First-principles data

According to MS-PBEl, a neutral Cs vacancy (6-fold site) in Cs₂AgCuO₄ in Amm2, orthorhombic (32-atom supercell) has a net spin magnetization integrated over the cell of 1.001 μ_B and a largest atomic spin magnetic moment of 0.079 μ_B. According to LDA, Pb substituting for Bi in LaBi₂O₄I in P4/mmm, tetragonal (1 of 8 replaced) (remark: doubtful) has a net spin magnetization integrated over the cell of 0.000 μ_B and a largest atomic spin magnetic moment of 0.000 μ_B.